Computed values

At the PBEsol level, a trigonal Ir2Co(0001) slab in P-3m1 (19.1 Å film) shows a mean distance to the nearest neighbour of 2.546 Å, a distance between the film's outermost nuclei of 16.72 Å and a shortest distance between two atoms of 2.526 Å.
At the rev-vdW-DF2 level, an isolated sheet of rhombohedral GeGaSbTe4 in R3m (2 layers) shows a mean distance to the nearest neighbour of 2.890 Å, a height between the outermost atoms of 24.26 Å and a mean spacing of the layers of 13.54 Å.
According to r2SCAN, a monoclinic ordered Zr0.5Ti0.5O2(001) slab in P21 (15.4 Å film) has a mean distance to the nearest neighbour of 1.977 Å, a distance between the film's outermost nuclei of 14.49 Å and a shortest distance between two atoms of 1.876 Å.
According to PBE, a delta-TiN(001) slab (8.5 Å film) has a mean distance to the nearest neighbour of 2.053 Å, a distance between the film's outermost nuclei of 6.465 Å and a shortest distance between two atoms of 1.981 Å.
According to PBE, a (001) film of HfSi (about 8 Å thick, with Zr for the outermost Hf) has a mean distance to the nearest neighbour of 2.559 Å, a height between the outermost atoms of 6.822 Å and a distance from a replaced site to the nearest atom of the rest of the film of 2.641 Å.
According to PBEsol, the (001) surface of SnGeO4 in P-421m (18.3 Å film) has a mean distance to the nearest neighbour of 1.933 Å, a distance between the film's outermost nuclei of 16.95 Å and a shortest distance between two atoms of 1.873 Å.
According to r2SCAN, the (0001) surface of α-quartz SiO2 in P3221 (10.9 Å film) has a mean distance to the nearest neighbour of 1.589 Å, a distance between the film's outermost nuclei of 10.02 Å and a shortest distance between two atoms of 1.513 Å.
At the PBEsol level, a (001) film of MnS (about 12 Å thick, with Fe for the outermost Mn) shows a mean distance to the nearest neighbour of 2.360 Å, a height between the outermost atoms of 9.937 Å and a distance from a replaced site to the nearest atom of the rest of the film of 2.292 Å.